Computed values

[r2SCAN, from the Fermi surface] TaAl [P4/mmm]: mean free-carrier plasma frequency ωpl = 5.57 eV
[r2SCAN, from the Fermi surface] TiMoB [Cmcm, no. 63]: mean free-carrier plasma frequency ωpl = 5.06 eV
[r2SCAN, from the Fermi surface] Cs3Hg6Tl [R-3m, no. 166]: mean free-carrier plasma frequency ωpl = 2.22 eV
[r2SCAN, from the Fermi surface] Pt5Ge [C2/m, no. 12]: mean free-carrier plasma frequency ωpl = 4.66 eV
[r2SCAN, from the Fermi surface] CaCu4In [F-43m]: mean free-carrier plasma frequency ωpl = 5.19 eV
[r2SCAN, from the Fermi surface] K3BaNb4O12 [Im-3m, no. 229]: mean free-carrier plasma frequency ωpl = 2.87 eV
[r2SCAN, from the Fermi surface] Zr5CuSn3 [P63/mcm, no. 193]: mean free-carrier plasma frequency ωpl = 2.57 eV
[r2SCAN, from the Fermi surface] AlTi4N3 MAX phase: mean free-carrier plasma frequency ωpl = 1.71 eV
[r2SCAN, from the Fermi surface] Y3Te2S2 [C2/m, no. 12]: mean free-carrier plasma frequency ωpl = 2.86 eV
[r2SCAN, from the Fermi surface] MgTi4N5 [I4/m, no. 87]: mean free-carrier plasma frequency ωpl = 5.04 eV
[r2SCAN+rVV10, from the Fermi surface] SrCo2Ge2 [I4/mmm, no. 139]: mean free-carrier plasma frequency ωpl = 3.37 eV
[r2SCAN, from the Fermi surface] IrAuIn4 [P4/mmm]: mean free-carrier plasma frequency ωpl = 6.68 eV
[r2SCAN, from the Fermi surface] NaNb2O4 [Imm2]: mean free-carrier plasma frequency ωpl = 2.40 eV
[r2SCAN, from the Fermi surface] MgHfPd [P4/nmm]: mean free-carrier plasma frequency ωpl = 5.12 eV
[r2SCAN, from the Fermi surface] SrPd2Zn2 [I4/mmm, no. 139]: mean free-carrier plasma frequency ωpl = 4.30 eV
[r2SCAN, from the Fermi surface] Ag5B3 [I4/mcm]: mean free-carrier plasma frequency ωpl = 3.32 eV